Simulation summary

formula & symmetry & method & density of states within about 0.2 eV of the Fermi level [states/eV per atom] \\
\hline
AuBO$_2$ & I$\bar{4}$2d & rSCAN & 0.344 \\